MgZnSe2 (Pmn21)
functional: the Wannier-Mott model (on r2SCAN's masses and permittivity)
remark: by the Wannier-Mott model
calculated binding energy of the exciton associated with the optical gap: 0.06 eV

Ge2SSe (P21/m)
functional: the Wannier-Mott model (on r2SCAN's masses and permittivity)
remark: by the Wannier-Mott model
calculated binding energy of the exciton associated with the optical gap: 0.02 eV